Computed values

ZnVTi2 (P4/mmm); r2SCAN; elastic constant (C11) 157 GPa; elastic constant (C12) 108 GPa; elastic constant (C13) 101 GPa; elastic constant (C33) 152 GPa; elastic constant (C44) 88.2 GPa; elastic constant (C66) 74.4 GPa
Zn3Mg3Ca2Ge3 (P-62m); r2SCAN; elastic constant (C11) 120 GPa; elastic constant (C12) 39.3 GPa; elastic constant (C13) 17.2 GPa; elastic constant (C33) 135 GPa; elastic constant (C44) 37.4 GPa